Calculated properties

Calculations on BSi₂P in No. 122 with DFT-LDA (remark: doubtful: the gap is so narrow that the bands may be inverted) yield an electron effective mass of 0.30 m_e.
Calculations on Al5In2GaSb4As4 in P1 with r2SCAN meta-GGA yield an electron effective mass of 0.25 m_e.
With HSE06+D3(BJ), we obtain for Bi₃SbSe₄Cl₄ in No. 8 an electron effective mass of 0.32 m_e.
Calculations on Ni₃PtO₈ in No. 164 with r²SCAN+rVV10 yield an electron effective mass of 0.95 m_e.